Simulation summary

| Formula | Symmetry | Functional | Remark | Computed band gap [eV] |
|---|---|---|---|---|
| Cd2SeTe | P-4m2 | revTPSS | - | 0.71 |
| In4S3Se3 | P2/m, #10 | PBE+D3(BJ) | doubtful: the gap is so narrow that the bands may be crossed or inverted | 0.08 |